Computed values

| Formula | Symmetry | Method | Formation energy [eV per atom] |
|---|---|---|---|
| cubic HfSn | P213 | r2SCAN+rVV10 | -0.34 |
| rhombohedral LaBi16Sc15O48 | R3 | r2SCANh | -2.52 |
| monoclinic Cu2CdSiTe3Se | Cm | r2SCAN+rVV10 | -0.26 |
| HfCoSn | P-62m | DFT (r2SCAN) | -0.38 |
| monoclinic Ba2SiSe2S2 | P21/m | r2SCAN+rVV10 | -1.83 |
| orthorhombic Zr4GaN2 | Cmcm | r2SCAN+rVV10 | -1.42 |
| TiTaTc2 | Fm-3m | DFT (r2SCAN) | -0.59 |
| cubic ordered Zr0.75Ti0.25 | Pm-3m | DFT (r2SCAN) | 0.10 |
| MgSi | P21/m | DFT (r2SCAN) | -0.03 |
| tetragonal CsTaN2 | I-42d | r2SCAN+rVV10 | -1.17 |
| rhombohedral ordered ZnSe0.8S0.2 | R3m | hybrid DFT (HSE06) | -0.89 |
| M'-GdTaO4 | - | DFT (r2SCAN) | -3.52 |
| rhombohedral Ba2Ni2Ga | R-3m | r2SCAN+rVV10 | -0.24 |
| Y2Ge2O7 | P21/c | r2SCAN+rVV10 | -2.84 |
| orthorhombic Ca3Zn4Si4 | Immm | DFT (r2SCAN) | -0.45 |
| KAsSe2 | Cc | DFT (r2SCAN) | -0.73 |